First-principles data

Within r²SCAN, C<sub>O</sub> in Hf1 O2 (space group Pca2<sub>1</sub>) (4-fold Hf-coordinated O site, mean distance 2.18 Å, total magnetic moment 0 μB for q = +4 and 1 μB for q = +3, metastable configuration for q = +3) (remark: it has rearranged away from the named sites; from an extrapolated curve; such barriers missed their lab check, and real ones can be far lower) is found to have a classical barrier for electron capture at charge state +4 (configuration-coordinate diagram) of 0.01 eV, a Marcus electron-capture barrier, q = +4 of 0.00 eV and a ΔE<sub>b</sub> for h⁺ capture (Marcus), initial charge state +3 of 1.10 eV. Within DD-r²SCAN, As<sub>Al</sub> in wurtzite AlN (space group P6<sub>3</sub>mc) (total magnetic moment 0 μB for q = 0 and 1 μB for q = -1) (remark: one charge is never the lowest (negative U); the carrier changes its orbital on the way; from an extrapolated curve; such barriers missed their lab check, and real ones can be far lower) is found to have a classical barrier for electron capture at charge state 0 (configuration-coordinate diagram) of 0.00 eV.